Task: estimate the r2SCAN result for Ca2RuH6 (Fm-3m).
Answer: average electronic part of the relative permittivity 4.309, directionally averaged long-wavelength refractive index 2.076 and extraordinary minus ordinary refractive index 0.000

Task: estimate the PBEsol result for ordered Cd$_{0.6}$Mg$_{0.4}$Se (R3m) (remark: doubtful).
Answer: average electronic part of the relative permittivity 6.432 and directionally averaged long-wavelength refractive index 2.536

Task: estimate the PBEsol result for Rb5KSOTe (P4mm) (remark: doubtful).
Answer: average electronic part of the relative permittivity 3.284 and directionally averaged long-wavelength refractive index 1.812

Q: What does r2SCAN give for AlIrLiTa (F$\bar{4}$3m) (ε$_{biax}$ = +4.5% in the (001) plane) (remark: doubtful)?
A: The average electronic part of the relative permittivity is 19.66 and the directionally averaged long-wavelength refractive index is 4.434.

Q: What does r²SCAN+D3(BJ)-ATM give for MgCdSi2S6 (R3)?
A: The average electronic part of the relative permittivity is 7.053 and the directionally averaged long-wavelength refractive index is 2.656.

Q: What does PBEsol give for AgCuGeS$_{3}$SeSr (P1) (remark: doubtful)?
A: The average electronic part of the relative permittivity is 9.086 and the directionally averaged long-wavelength refractive index is 3.014.

Q: What does PBEsol give for BaCu2GeS4 (P3121) (at 3 GPa) (remark: doubtful)?
A: The average electronic part of the relative permittivity is 8.361 and the directionally averaged long-wavelength refractive index is 2.892.

Task: estimate the PBEsol result for Ag$_{2}$AlBSe$_{4}$ (I$\bar{4}$) (remark: doubtful).
Answer: average electronic part of the relative permittivity 8.390 and directionally averaged long-wavelength refractive index 2.897